Calculated properties

| compound | theory | remark | result |
|---|---|---|---|
| Te substituting for Se in free-standing monolayer 1T-SnSe₂ | r2SCAN+rVV10 | - | favored charge state with the Fermi energy at the gap centre 0.00 e |
| Rh substitutional at the Mo site of freestanding single-layer 2H-MoTe₂ | r2SCAN+rVV10 | - | favored charge state with the Fermi energy at the gap centre 0.00 e |
| tin vacancy in free-standing single-layer 1T-SnS₂ | HSE06 | a further charge may be stable; a charge is only barely stable | favored charge state with the Fermi energy at the gap centre 0.00 e; highest accessible stable charge state q 2 e; q_min (stable charge states) -2 e |
| V_Se–Cl_Se vacancy–substitution complex, coplanar, in isolated monolayer 2H-WSe₂ | rev-vdW-DF2 | - | favored charge state with the Fermi energy at the gap centre 0.00 e |